Simulation summary

Crystal; Space group; Case; Functional; Remark; Result; measured
CsLi2Bi; Pmmn; -; HSE06; -; average electron effective mass 0.16 m₀; -
AlN; P4_2/mnm; +2% (110) biaxial strain; HSE06; -; calculated VBM–CBM gap 4.93 eV; unstrained AlN (phase not stated): band gap 6.2 eV (298 K, second group's measurement, ±0.1 eV, optical absorption)
Ti2MoAl5; Pmm2; -; rev-vdW-DF2; -; formation energy from the elements -0.33 eV/atom; -
SiBr4; I-42m; under an applied pressure of 1 GPa; PET-OMAD-S+D3(BJ) (machine-learned potential); -; lowest ω_opt(Γ) (< 0 if imaginary) 57.97 cm-1; -
Mg6SSe5; C2/m; -; SCAN+rVV10; -; mh* (harmonic average over directions) 0.419 m₀; -
MgCd2Hg2Se5; R3m; -; LDA; -; formation energy from the elements -0.52 eV/atom; -
ZrIrCuZn; I-4m2; on the lattice of ZrIrPtZn; PBEsol; -; calculated VBM–CBM gap 0.00 eV; -
Ag3Co3Se5S; Cm; -; r²SCAN; -; "theoretical density 6.560 g/cm^3; mean NN distance 2.358 angstrom; cell parameter a 6.060 angstrom; unit cell dimension b 10.49 angstrom; c-axis lattice parameter 7.655 angstrom; β angle of the conventional unit cell 105.4 degrees"; -
Bi2TaNbO8; C2; -; r²SCAN; -; static dielectric constant κ 59.1; -
Hg2ZnSe3; P3m1; under an applied pressure of 8 GPa; PBEsol; without LO-TO splitting; highest phonon wavenumber at q = 0 (without LO–TO splitting) 252 cm-1; -
NaCaBi; F-43m; -; PET-OMat-S (machine-learned potential); -; mean atomic volume 35.7 A^3/atom; -
FrPdH2; Cmcm; -; r2SCAN-L; -; mean atomic volume 23.1 A^3/atom; -
NbReSe2Te2; P3m1; -; optB88-vdW+SOC; -; magnetic moment 0.00 μB/atom; -
MgCd4S2Te3; R3m; -; r²SCAN; -; lowest ω_opt(Γ) (< 0 if imaginary) 22.32 cm-1; -
Mo3RuN4; P-3m1; -; PET-MAD-S 1.6 (machine-learned potential); -; mean atomic volume 9.9 A^3/atom; -
L12 Ag3In; -; uniaxial strain ∥ [111]: -0.5%; HISS; -; calculated VBM–CBM gap 0.00 eV; -